DFT results

Task: estimate the DFT (r2SCAN) result for an O atom (bonded to 2 In and 2 Zn; 2.71 Å from the defect) at an O vacancy holding two H (charge 0; as two H on metals; the missing O was bonded to 1 In and 3 Zn; nearest metals Zn at 1.9 Å, Zn at 2.0 Å, In at 2.1 Å, Zn at 2.7 Å and Zn at 2.9 Å) in amorphous In-Zn-O with In:Zn = 1:2 (remark: not checked against measurements; a learned potential made the glass; with the core hole its sign may differ).
Answer: initial-state O 1s core-level shift (CLS) from the mean O binding energy in the defect-free film 0.60 eV and initial-state O 1s core-level binding energy shift relative to the same atom in the defect-free structure -0.24 eV

Task: estimate the DFT (r2SCAN) result for an O atom (bonded to 1 In, 1 Ga and 1 Zn; 3.50 Å from the defect) at an O vacancy with one H 3.5 Å away (charge -1; as H on metal; the missing O was bonded to 1 In and 2 Ga; the metals nearest to the vacant site are In at 1.5 Å, Ga at 1.7 Å, In at 2.6 Å, Ga at 2.9 Å and Ga at 3.2 Å) in amorphous In-Ga-Zn oxide (In:Ga:Zn = 1:2:1) (remark: not checked against measurements; a learned potential made the glass; metals trap two of the electrons, and in HSE06 such forms are almost never as stable as charge +1; without the cell's charged background, about 0.2 eV higher per unit of positive charge; with the core hole its sign may differ).
Answer: initial-state O 1s core-level shift (CLS) from the mean O binding energy in the defect-free film -0.33 eV and initial-state O 1s core-level binding energy shift relative to the same atom in the defect-free structure -0.31 eV

Task: estimate the DFT (r2SCAN) result for an O atom (of a hydroxyl; neighbours In at 2.14 Å (which has 5 O), In at 2.19 Å (5 O), In at 2.34 Å (5 O); H at 1.020 Å; 1.02 Å from the defect) at interstitial H (charge -1; as a hydroxyl; nearest metals Ga at 2.5 Å, In at 2.5 Å, In at 2.7 Å, In at 2.7 Å and In at 2.8 Å) in amorphous In-Ga-O with In:Ga = 1:1 (remark: not checked against measurements; a learned potential made the glass; it may ionize in a larger cell; metals trap two of the electrons, and in HSE06 such forms are almost never as stable as charge +1; includes a lasting rearrangement of the glass; without the cell's charged background, about 0.2 eV higher per unit of positive charge; with the core hole its sign may differ).
Answer: initial-state O 1s core-level shift (CLS) from the mean O binding energy in the defect-free film 0.70 eV and initial-state O 1s core-level binding energy shift relative to the same atom in the defect-free structure 1.15 eV

Task: estimate the DFT (r2SCAN) result for an O atom (bonded to 3 In and 1 Zn; 3.08 Å from the defect) at an O vacancy with one H 2.1 Å away (charge -1; as H on metal; the missing O was bonded to 1 In and 3 Zn; the metals nearest to the vacant site are Zn at 1.6 Å, Zn at 1.9 Å, In at 2.0 Å, Zn at 2.7 Å and Zn at 3.3 Å) in amorphous In-Ga-Zn oxide (In:Ga:Zn = 3:1:1) (remark: not checked against measurements; a learned potential made the glass; it may ionize in a larger cell; metals trap two of the electrons, and in HSE06 such forms are almost never as stable as charge +1; without the cell's charged background, about 0.2 eV higher per unit of positive charge; with the core hole its sign may differ).
Answer: initial-state O 1s core-level shift (CLS) from the mean O binding energy in the defect-free film 0.33 eV and initial-state O 1s core-level binding energy shift relative to the same atom in the defect-free structure -0.17 eV

Q: What does DFT (r2SCAN) give for an O atom (bonded to 4 Zn; 3.81 Å from the defect) at an O vacancy (charge +2; the missing O was bonded to 1 Ga and 2 Zn; nearest metals Zn at 1.8 Å, Zn at 1.8 Å, Ga at 2.9 Å, Zn at 3.1 Å and Zn at 3.5 Å) in amorphous Ga-Zn-O with Ga:Zn = 1:5 (remark: not checked against measurements; a learned potential made the glass; without the cell's charged background, about 0.2 eV higher per unit of positive charge; with the core hole its sign may differ)?
A: The initial-state O 1s core-level shift (CLS) from the mean O binding energy in the defect-free film is 0.34 eV and the initial-state O 1s core-level binding energy shift relative to the same atom in the defect-free structure is 0.00 eV.

Q: What does DFT (r2SCAN) give for an O atom (bonded to 2 Ga and 1 Zn; to 1 Ga and 2 Zn without the defect; 3.24 Å from the defect) at interstitial H (charge -1; as a hydroxyl; nearest metals Ga at 2.3 Å, Zn at 2.6 Å, Ga at 2.6 Å, In at 2.8 Å and In at 2.8 Å) in amorphous oxide with a metal composition of In:Ga:Zn = 2:1:3 (remark: not checked against measurements; a learned potential made the glass; metals trap two of the electrons, and in HSE06 such forms are almost never as stable as charge +1; includes a lasting rearrangement of the glass; without the cell's charged background, about 0.2 eV higher per unit of positive charge; with the core hole its sign may differ)?
A: The initial-state O 1s core-level shift (CLS) from the mean O binding energy in the defect-free film is -0.14 eV and the initial-state O 1s core-level binding energy shift relative to the same atom in the defect-free structure is 0.30 eV.

Q: What does DFT (r2SCAN) give for an O atom (bonded to 3 Ga; 3.27 Å from the defect) at an O vacancy holding one H (charge +1; as H on metal; the missing O was bonded to 3 Ga; nearest metals Ga at 1.6 Å, Ga at 1.9 Å, Ga at 3.0 Å, Ga at 3.2 Å and Ga at 3.6 Å) in amorphous Ga-Zn-O with Ga:Zn = 5:1 (remark: not checked against measurements; a learned potential made the glass; includes a lasting rearrangement of the glass; without the cell's charged background, about 0.2 eV higher per unit of positive charge; with the core hole its sign may differ)?
A: The initial-state O 1s core-level shift (CLS) from the mean O binding energy in the defect-free film is 0.51 eV and the initial-state O 1s core-level binding energy shift relative to the same atom in the defect-free structure is 0.15 eV.

Task: estimate the DFT (r2SCAN) result for an O atom (bonded to 1 In and 3 Zn; 2.35 Å from the defect) at an O vacancy with one H 2.1 Å away (charge -1; as H on metal; the missing O was bonded to 2 In and 2 Zn; the metals nearest to the vacant site are Zn at 1.7 Å, In at 2.0 Å, Zn at 2.3 Å, In at 2.6 Å and Zn at 2.6 Å) in amorphous In-Zn oxide (In:Zn = 1:3) (remark: not checked against measurements; a learned potential made the glass; it may ionize in a larger cell; metals trap two of the electrons, and in HSE06 such forms are almost never as stable as charge +1; without the cell's charged background, about 0.2 eV higher per unit of positive charge; with the core hole its sign may differ).
Answer: initial-state O 1s core-level shift (CLS) from the mean O binding energy in the defect-free film -0.10 eV and initial-state O 1s core-level binding energy shift relative to the same atom in the defect-free structure -0.23 eV

Task: estimate the DFT (r2SCAN) result for an O atom (bonded to 1 In and 2 Ga; 3.52 Å from the defect) at an O vacancy with one H 3.6 Å away (charge -1; as H on metal; the missing O was bonded to 2 In and 1 Ga; the metals nearest to the vacant site are Zn at 1.5 Å, In at 1.9 Å, Zn at 2.1 Å, Zn at 2.6 Å and Ga at 3.0 Å) in amorphous InGaZnO4 generated with a cooling rate of 270 K/ps (remark: not checked against measurements; a learned potential made the glass; metals trap two of the electrons, and in HSE06 such forms are almost never as stable as charge +1; includes a lasting rearrangement of the glass; without the cell's charged background, about 0.2 eV higher per unit of positive charge; with the core hole its sign may differ).
Answer: initial-state O 1s core-level shift (CLS) from the mean O binding energy in the defect-free film -0.49 eV and initial-state O 1s core-level binding energy shift relative to the same atom in the defect-free structure -0.11 eV

Task: estimate the DFT (r2SCAN) result for an O atom (bonded to 3 In and 1 Ga; 2.97 Å from the defect) at an O vacancy holding two H (charge +2; as one H on metal and a hydroxyl; the missing O was bonded to 1 In and 2 Ga; nearest metals Ga at 1.9 Å, In at 2.2 Å, Ga at 2.5 Å, Ga at 2.8 Å and Ga at 3.6 Å) in amorphous In-Ga-O with In:Ga = 1:2 (remark: not checked against measurements; a learned potential made the glass; without the cell's charged background, about 0.2 eV higher per unit of positive charge; with the core hole its sign may differ).
Answer: initial-state O 1s core-level shift (CLS) from the mean O binding energy in the defect-free film -0.14 eV and initial-state O 1s core-level binding energy shift relative to the same atom in the defect-free structure 0.08 eV

Task: estimate the DFT (r2SCAN) result for an O atom (bonded to 3 In and 1 Ga; 2.64 Å from the defect) at interstitial H (charge -1; as H on metal; nearest metals Ga at 1.6 Å, Ga at 2.9 Å, In at 2.9 Å, In at 3.0 Å and Ga at 3.2 Å) in amorphous In-Ga-O with In:Ga = 3:1 (remark: not checked against measurements; a learned potential made the glass; usually not the lowest form at this charge; without the cell's charged background, about 0.2 eV higher per unit of positive charge; with the core hole its sign may differ).
Answer: initial-state O 1s core-level shift (CLS) from the mean O binding energy in the defect-free film -0.18 eV and initial-state O 1s core-level binding energy shift relative to the same atom in the defect-free structure -0.21 eV

Task: estimate the DFT (r2SCAN) result for an O atom (bonded to 2 Ga and 1 Zn; 2.46 Å from the defect) at interstitial H (charge +1; as a hydroxyl; nearest metals Ga at 2.3 Å, Zn at 2.4 Å, Ga at 2.5 Å, Ga at 2.5 Å and Zn at 2.6 Å) in amorphous Ga-Zn-O with Ga:Zn = 2:1 (remark: not checked against measurements; a learned potential made the glass; without the cell's charged background, about 0.2 eV higher per unit of positive charge; with the core hole its sign may differ).
Answer: initial-state O 1s core-level shift (CLS) from the mean O binding energy in the defect-free film -0.47 eV and initial-state O 1s core-level binding energy shift relative to the same atom in the defect-free structure -0.07 eV

Task: estimate the DFT (r2SCAN) result for an O atom (bonded to 4 In; 2.87 Å from the defect) at interstitial H (charge -1; as a hydroxyl; nearest metals In at 2.3 Å, In at 2.7 Å, In at 2.7 Å, In at 2.8 Å and In at 3.1 Å) in In2O3 in the amorphous phase (remark: not checked against measurements; a learned potential made the glass; it may ionize in a larger cell; metals trap two of the electrons, and in HSE06 such forms are almost never as stable as charge +1; includes a lasting rearrangement of the glass; without the cell's charged background, about 0.2 eV higher per unit of positive charge; with the core hole its sign may differ).
Answer: initial-state O 1s core-level shift (CLS) from the mean O binding energy in the defect-free film -0.19 eV and initial-state O 1s core-level binding energy shift relative to the same atom in the defect-free structure -0.09 eV

Q: What does DFT (r2SCAN) give for an O atom (bonded to 3 In and 1 Ga; 3.96 Å from the defect) at interstitial H (charge -1; as a hydroxyl; nearest metals Ga at 2.4 Å, In at 2.5 Å, In at 2.7 Å, In at 2.9 Å and In at 3.0 Å) in amorphous In-Ga-O with In:Ga = 2:1 (remark: not checked against measurements; a learned potential made the glass; the structure isn't a minimum in HSE06; it may ionize in a larger cell; metals trap two of the electrons, and in HSE06 such forms are almost never as stable as charge +1; without the cell's charged background, about 0.2 eV higher per unit of positive charge; with the core hole its sign may differ)?
A: The initial-state O 1s core-level shift (CLS) from the mean O binding energy in the defect-free film is -0.10 eV and the initial-state O 1s core-level binding energy shift relative to the same atom in the defect-free structure is -0.10 eV.

Task: estimate the DFT (r2SCAN) result for an O atom (bonded to 4 In; 3.00 Å from the defect) at an O vacancy (charge 0; the missing O was bonded to 3 In and 1 Zn; nearest metals In at 1.2 Å, In at 2.2 Å, In at 2.4 Å, Zn at 2.6 Å and In at 3.6 Å) in amorphous In-Zn-O with In:Zn = 2:1 (remark: not checked against measurements; a learned potential made the glass; it may ionize in a larger cell; with the core hole its sign may differ).
Answer: initial-state O 1s core-level shift (CLS) from the mean O binding energy in the defect-free film 0.47 eV and initial-state O 1s core-level binding energy shift relative to the same atom in the defect-free structure 0.20 eV

Q: What does DFT (r2SCAN) give for an O atom (bonded to 2 In, 1 Ga and 1 Zn; 3.10 Å from the defect) at interstitial H (charge +1; as a hydroxyl; nearest metals Ga at 2.5 Å, In at 2.6 Å, In at 2.7 Å, In at 2.8 Å and In at 2.8 Å) in amorphous In-Ga-Zn oxide (In:Ga:Zn = 3:2:1) (remark: not checked against measurements; a learned potential made the glass; without the cell's charged background, about 0.2 eV higher per unit of positive charge; with the core hole its sign may differ)?
A: The initial-state O 1s core-level shift (CLS) from the mean O binding energy in the defect-free film is 0.27 eV and the initial-state O 1s core-level binding energy shift relative to the same atom in the defect-free structure is 0.38 eV.

Task: estimate the DFT (r2SCAN) result for an O atom (bonded to 1 In and 2 Ga; 3.16 Å from the defect) at an O vacancy (charge 0; the missing O was bonded to 1 In and 2 Ga; nearest metals In at 1.4 Å, Ga at 1.5 Å, Ga at 2.5 Å, In at 3.4 Å and Ga at 3.6 Å) in amorphous In-Ga-O with In:Ga = 1:5 (remark: not checked against measurements; a learned potential made the glass; with the core hole its sign may differ).
Answer: initial-state O 1s core-level shift (CLS) from the mean O binding energy in the defect-free film -0.01 eV and initial-state O 1s core-level binding energy shift relative to the same atom in the defect-free structure -0.21 eV

Task: estimate the DFT (r2SCAN) result for an O atom (bonded to 2 Ga and 2 Zn; 3.15 Å from the defect) at an O vacancy (charge 0; the missing O was bonded to 2 Ga and 1 Zn; nearest metals Zn at 1.5 Å, Ga at 1.9 Å, Ga at 2.4 Å, Zn at 3.2 Å and Zn at 3.4 Å) in amorphous Ga-Zn-O with Ga:Zn = 1:2 (remark: not checked against measurements; a learned potential made the glass; with the core hole its sign may differ).
Answer: initial-state O 1s core-level shift (CLS) from the mean O binding energy in the defect-free film -0.35 eV and initial-state O 1s core-level binding energy shift relative to the same atom in the defect-free structure -0.19 eV

Task: estimate the DFT (r2SCAN) result for an O atom (bonded to 3 Ga and 1 Zn; 2.79 Å from the defect) at an O vacancy holding one H (charge +1; as H on metal; the missing O was bonded to 1 In, 1 Ga and 1 Zn; nearest metals Ga at 2.1 Å, Zn at 2.1 Å, In at 2.7 Å, Ga at 2.7 Å and Zn at 3.1 Å) in amorphous oxide with a metal composition of In:Ga:Zn = 1:4:1 (remark: not checked against measurements; a learned potential made the glass; without the cell's charged background, about 0.2 eV higher per unit of positive charge; with the core hole its sign may differ).
Answer: initial-state O 1s core-level shift (CLS) from the mean O binding energy in the defect-free film 0.10 eV and initial-state O 1s core-level binding energy shift relative to the same atom in the defect-free structure 0.26 eV

Q: What does DFT (r2SCAN) give for an O atom (bonded to 1 In and 2 Ga; 2.94 Å from the defect) (the higher in shift of 2 such) at interstitial H (charge -1; as H on metal; nearest metals Ga at 1.8 Å, In at 1.9 Å, Ga at 3.1 Å, Ga at 3.3 Å and Ga at 3.3 Å) in amorphous In-Ga-Zn oxide (In:Ga:Zn = 1:3:2) (remark: not checked against measurements; a learned potential made the glass; usually not the lowest form at this charge; includes a lasting rearrangement of the glass; without the cell's charged background, about 0.2 eV higher per unit of positive charge; with the core hole its sign may differ)?
A: The initial-state O 1s core-level shift (CLS) from the mean O binding energy in the defect-free film is 0.09 eV and the initial-state O 1s core-level binding energy shift relative to the same atom in the defect-free structure is 0.28 eV.

Q: What does DFT (r2SCAN) give for an O atom (bonded to 2 In and 1 Ga; 2.68 Å from the defect) at interstitial H (charge +1; as a hydroxyl; nearest metals Ga at 2.4 Å, Ga at 2.7 Å, Ga at 2.7 Å, Ga at 3.4 Å and In at 3.5 Å) in amorphous oxide with a metal composition of In:Ga:Zn = 2:3:1 (remark: not checked against measurements; a learned potential made the glass; without the cell's charged background, about 0.2 eV higher per unit of positive charge; with the core hole its sign may differ)?
A: The initial-state O 1s core-level shift (CLS) from the mean O binding energy in the defect-free film is -0.32 eV and the initial-state O 1s core-level binding energy shift relative to the same atom in the defect-free structure is 0.12 eV.

Q: What does DFT (r2SCAN) give for an O atom (bonded to 4 Zn; 2.67 Å from the defect) at interstitial H (charge -1; as H on metal; nearest metals Zn at 1.7 Å, Zn at 1.7 Å, Zn at 1.7 Å, Zn at 3.3 Å and Zn at 3.4 Å) in amorphous In-Zn oxide (In:Zn = 1:5) (remark: not checked against measurements; a learned potential made the glass; usually not the lowest form at this charge; without the cell's charged background, about 0.2 eV higher per unit of positive charge; with the core hole its sign may differ)?
A: The initial-state O 1s core-level shift (CLS) from the mean O binding energy in the defect-free film is -0.02 eV and the initial-state O 1s core-level binding energy shift relative to the same atom in the defect-free structure is -0.01 eV.

Q: What does DFT (r2SCAN) give for an O atom (bonded to 2 Ga and 1 Zn; 3.86 Å from the defect) at an O vacancy (charge +2; the missing O was bonded to 4 Zn; nearest metals Zn at 2.2 Å, Zn at 2.5 Å, Zn at 2.6 Å, Ga at 3.3 Å and Ga at 3.6 Å) in amorphous oxide with a metal composition of In:Ga:Zn = 1:1:2 (remark: not checked against measurements; a learned potential made the glass; without the cell's charged background, about 0.2 eV higher per unit of positive charge; with the core hole its sign may differ)?
A: The initial-state O 1s core-level shift (CLS) from the mean O binding energy in the defect-free film is 0.04 eV and the initial-state O 1s core-level binding energy shift relative to the same atom in the defect-free structure is 0.00 eV.

Q: What does DFT (r2SCAN) give for an O atom (bonded to 3 In and 1 Zn; to 3 In without the defect; 2.74 Å from the defect) at interstitial H (charge -1; as H on metal; nearest metals In at 1.8 Å, In at 2.7 Å, Zn at 2.9 Å, In at 2.9 Å and Zn at 3.5 Å) in amorphous In-Zn-O with In:Zn = 1:1 (remark: not checked against measurements; a learned potential made the glass; the structure isn't a minimum in HSE06; usually not the lowest form at this charge; without the cell's charged background, about 0.2 eV higher per unit of positive charge; with the core hole its sign may differ)?
A: The initial-state O 1s core-level shift (CLS) from the mean O binding energy in the defect-free film is -0.27 eV and the initial-state O 1s core-level binding energy shift relative to the same atom in the defect-free structure is -0.13 eV.

Task: estimate the DFT (r2SCAN) result for an O atom (bonded to 1 Ga and 2 Zn; 3.27 Å from the defect) at interstitial H (charge -1; as a hydroxyl; nearest metals Ga at 2.5 Å, Zn at 2.6 Å, Zn at 2.8 Å, Zn at 2.8 Å and Ga at 3.1 Å) in amorphous Ga-Zn oxide (Ga:Zn = 1:1) (remark: not checked against measurements; a learned potential made the glass; metals trap two of the electrons; includes a lasting rearrangement of the glass; without the cell's charged background, about 0.2 eV higher per unit of positive charge; with the core hole its sign may differ).
Answer: initial-state O 1s core-level shift (CLS) from the mean O binding energy in the defect-free film -0.19 eV and initial-state O 1s core-level binding energy shift relative to the same atom in the defect-free structure 0.14 eV

Q: What does DFT (r2SCAN) give for an O atom (bonded to 1 In, 1 Ga and 2 Zn; 2.82 Å from the defect) at an O vacancy with one H 2.0 Å away (charge -1; as H on metal; the missing O was bonded to 1 In, 1 Ga and 1 Zn; the metals nearest to the vacant site are Zn at 1.6 Å, Ga at 1.7 Å, In at 2.3 Å, Zn at 3.4 Å and In at 3.4 Å) in amorphous In-Ga-Zn oxide (In:Ga:Zn = 5:1:6) (remark: not checked against measurements; a learned potential made the glass; it may ionize in a larger cell; metals trap two of the electrons, and in HSE06 such forms are almost never as stable as charge +1; without the cell's charged background, about 0.2 eV higher per unit of positive charge; with the core hole its sign may differ)?
A: The initial-state O 1s core-level shift (CLS) from the mean O binding energy in the defect-free film is 0.10 eV and the initial-state O 1s core-level binding energy shift relative to the same atom in the defect-free structure is -0.13 eV.

Task: estimate the DFT (r2SCAN) result for an O atom (bonded to 3 In; 3.08 Å from the defect) at interstitial H (charge +1; as a hydroxyl; nearest metals In at 2.5 Å, In at 2.6 Å, In at 2.6 Å, In at 2.7 Å and In at 3.2 Å) in amorphous oxide with a metal composition of In:Ga:Zn = 10:1:1 (remark: not checked against measurements; a learned potential made the glass; without the cell's charged background, about 0.2 eV higher per unit of positive charge; with the core hole its sign may differ).
Answer: initial-state O 1s core-level shift (CLS) from the mean O binding energy in the defect-free film -0.17 eV and initial-state O 1s core-level binding energy shift relative to the same atom in the defect-free structure 0.10 eV

Q: What does DFT (r2SCAN) give for an O atom (bonded to 2 In and 1 Ga; 3.83 Å from the defect) at interstitial H (charge +1; as a hydroxyl; nearest metals Ga at 2.4 Å, Zn at 2.4 Å, Ga at 2.9 Å, Zn at 3.0 Å and In at 3.3 Å) in amorphous oxide with a metal composition of In:Ga:Zn = 2:1:2 (remark: not checked against measurements; a learned potential made the glass; without the cell's charged background, about 0.2 eV higher per unit of positive charge; with the core hole its sign may differ)?
A: The initial-state O 1s core-level shift (CLS) from the mean O binding energy in the defect-free film is 0.68 eV and the initial-state O 1s core-level binding energy shift relative to the same atom in the defect-free structure is 0.16 eV.

Q: What does DFT (r2SCAN) give for an O atom (bonded to 1 Ga and 2 Zn; 1.81 Å from the defect) at interstitial H (charge +1; as a hydroxyl; nearest metals Zn at 2.3 Å, Ga at 2.6 Å, Ga at 2.7 Å, In at 2.9 Å and Zn at 2.9 Å) in amorphous oxide with a metal composition of In:Ga:Zn = 1:1:4 (remark: not checked against measurements; a learned potential made the glass; without the cell's charged background, about 0.2 eV higher per unit of positive charge; with the core hole its sign may differ)?
A: The initial-state O 1s core-level shift (CLS) from the mean O binding energy in the defect-free film is 0.18 eV and the initial-state O 1s core-level binding energy shift relative to the same atom in the defect-free structure is 0.46 eV.

Task: estimate the DFT (r2SCAN) result for an O atom (bonded to 2 In and 2 Zn; 3.09 Å from the defect) at an O vacancy holding one H (charge +1; as H on metal; the missing O was bonded to 1 In, 1 Ga and 1 Zn; nearest metals Ga at 1.7 Å, Zn at 1.8 Å, In at 2.3 Å, Zn at 3.4 Å and In at 3.5 Å) in amorphous oxide with a metal composition of In:Ga:Zn = 5:1:3 (remark: not checked against measurements; a learned potential made the glass; without the cell's charged background, about 0.2 eV higher per unit of positive charge; with the core hole its sign may differ).
Answer: initial-state O 1s core-level shift (CLS) from the mean O binding energy in the defect-free film 0.29 eV and initial-state O 1s core-level binding energy shift relative to the same atom in the defect-free structure 0.07 eV

Task: estimate the DFT (r2SCAN) result for an O atom (bonded to 2 Ga and 2 Zn; 3.05 Å from the defect) at an O vacancy holding one H (charge -1; as H on metal; the missing O was bonded to 2 In and 2 Zn; nearest metals In at 1.7 Å, In at 2.1 Å, Zn at 2.3 Å, Zn at 2.3 Å and In at 3.2 Å) in amorphous oxide with a metal composition of In:Ga:Zn = 4:2:3 (remark: not checked against measurements; a learned potential made the glass; metals trap two of the electrons, and in HSE06 such forms are almost never as stable as charge +1; without the cell's charged background, about 0.2 eV higher per unit of positive charge; with the core hole its sign may differ).
Answer: initial-state O 1s core-level shift (CLS) from the mean O binding energy in the defect-free film 0.29 eV and initial-state O 1s core-level binding energy shift relative to the same atom in the defect-free structure 0.10 eV

Q: What does DFT (r2SCAN) give for an O atom (bonded to 3 In and 1 Zn; 3.54 Å from the defect) at an O vacancy holding two H (charge 0; as two H on metals; the missing O was bonded to 3 In; nearest metals In at 2.0 Å, In at 2.1 Å, In at 2.2 Å, In at 3.3 Å and Zn at 3.3 Å) in amorphous In-Zn-O with In:Zn = 5:1 (remark: not checked against measurements; a learned potential made the glass; with the core hole its sign may differ)?
A: The initial-state O 1s core-level shift (CLS) from the mean O binding energy in the defect-free film is 0.14 eV and the initial-state O 1s core-level binding energy shift relative to the same atom in the defect-free structure is -0.46 eV.